Computed values

TiN(111), with a full layer of O in the places of the next N, and H on one O in three, etch step *Ti + *OH + HCl(g) → *Ti-Cl + H2O(g) (HCl turning OH into H2O), 0.93 nm² supercell
functional: r2SCAN+rVV10
remark: a surface atom is also pulled from its site
d_Ti-Cl (new bond, product): 2.22 Å

fluorinated anatase TiO2(001), with 4.7 terminal F per nm², etch step *TiF + HCl(g) → *TiF-Cl + H (on 1 F) (HCl splitting its H-Cl bond), 1.28 nm² supercell
functional: r2SCAN+rVV10
d_Ti-Cl (new bond, product): 2.31 Å